DFT results

We ran r2SCAN+U on CaNiVO(PO4)2 [Pnma] and found that its bulk modulus is 94 GPa.
We ran the study of doping limits (r2SCAN, against HSE06's band edges) on Sc11Ta3O24 (scandium tantalum oxide) [P1] and found that its p-type doping limit above the valence-band top is 2.06 eV, its n-type doping limit below the conduction-band bottom is 1.32 eV and its lower doping limit is 1.32 eV.